Calculated properties

P42/nmc tetragonal Hf0.5Zr0.5O2 containing 12.5% tellurium on the metal sites, fully relaxed Hf14Zr14Te4O64 supercell, one special quasi-random structure by r2SCAN+rVV10 (remark: not checked against measurements; the tetragonal cell is distorted, and is tetragonal only on average; the cell is held, and may deform if free) -> mean electronic dielectric constant 5.12